We ran r2SCAN+D3(BJ)-ATM on NaLaZr2O6 (Amm2) (remark: doubtful) and found that its electron effective mass is 0.81 m0. We ran PBE+D3(BJ) on GaBP$_{2}$ (#156) (remark: doubtful: the gap is so narrow that the bands may be inverted) and found that its electron effective mass is 0.32 m0. We ran GGA-PBE on InGaO3 (P63/mmc) (+1.6% biaxial strain in the (0001) plane, other dimensions held) and found that its electron effective mass is 0.16 m0. When In$_{7}$P$_{4}$As$_{3}$ (#8) is calculated with PBE+D3(BJ) (remark: doubtful: the gap is so narrow that the bands may be inverted), the electron effective mass is 0.02 m0. When alpha-quartz SiO2 (P3221) (-0.5% biaxial strain in the (0001) plane) is calculated with GGA-PBE, the electron effective mass is 0.73 m0. Experimentally, SiO2 (amorphous) has an electron mass of 0.5 m_e (film, tunnelling effective mass, thermally grown thin oxide, Fowler-Nordheim tunnelling). When ilmenite-type magnesium metagermanate is calculated with GGA-PBE, the electron effective mass is 0.33 m0. When ordered Mg$_{0.5}$Zn$_{0.5}$SiO$_{3}$ (#146) is calculated with PBE+D3(BJ), the electron effective mass is 0.37 m0. We ran rev-vdW-DF2 on GaB3N2P2 (R3m) and found that its electron effective mass is 0.51 m0. We ran PBE+D3(BJ) on ordered In$_{0.5}$Ga$_{0.5}$S$_{0.5}$Se$_{0.5}$ (#187) and found that its electron effective mass is 0.13 m0. We ran PW91 on InGa2N3 (P3m1) (+6.75% shear strain between [11-20] and [0001]) (remark: doubtful: the differences between the cells may be largely numerical noise or rounding) and found that its electron effective mass is 0.09 m0. When Mg2SnSiN4 (C2) (+3.6% biaxial strain in the (001) plane, other dimensions held) is calculated with GGA-PBE, the electron effective mass is 0.22 m0. When ordered Mg$_{0.25}$Cd$_{0.25}$Zn$_{0.5}$O (#38) (+1.5% strain along the [010] axis, no transverse cell relaxation) is calculated with PBE+D4, the electron effective mass is 0.17 m0. When ordered Ba$_{2}$Mg$_{0.5}$Zn$_{0.5}$As$_{2}$ (#23) (-2.25% (001) biaxial strain) is calculated with GGA-PBE, the electron effective mass is 0.36 m0. We ran PBE+D3(BJ) on ordered Ge$_{1.5}$Si$_{1.5}$N$_{4}$ (#6) (biaxially strained by +2.4% in the (100) plane, cell otherwise fixed) and found that its electron effective mass is 0.35 m0. We ran AM05 on 15R-silicon carbide and found that its electron effective mass is 0.35 m0. Experiment gives SiC (R3m) an electron mass of 1 m_e (15R). When HfWO$_{5}$ (#26) is calculated with GGA-PBE (remark: doubtful), the electron effective mass is 0.98 m0. We ran r²SCAN on Pb$_{2}$BiNbO$_{6}$ (#38) (biaxially strained by -3% in the (010) plane, cell otherwise fixed) and found that its electron effective mass is 0.56 m0. We ran PBE+D3 on copper(I) iodide (#156) (-1% (0001) biaxial strain) and found that its electron effective mass is 0.23 m0. In experiments on unstrained CuI (F-43m), the electron mass is 0.33 m_e (from emission band temperature shift, exciton-electron collision emission). When LaYLu$_{2}$O$_{6}$ (#6) (under uniaxial strain of +2% in the [100] direction) is calculated with revTPSS, the electron effective mass is 0.52 m0. When GeSiO4 (P21/c) (+0.5% uniaxial strain along [010]) is calculated with GGA-PBEsol, the electron effective mass is 0.36 m0. We ran DFT-LDA on YGa$_{2}$AlN$_{4}$ (#10) and found that its electron effective mass is 0.39 m0. When water (#102) (under uniaxial strain of +2.4% in the [001] direction) is calculated with r2SCAN+D3(BJ), the electron effective mass is 0.45 m0. When BeHfP$_{2}$ (#160) (at 1 gigapascals) is calculated with GGA-PBE, the electron effective mass is 0.72 m0. When ordered Mg$_{0.5}$Cd$_{0.5}$SnO$_{3}$ (#146) (+2% (0001) biaxial strain) is calculated with DFT-LDA, the electron effective mass is 0.21 m0.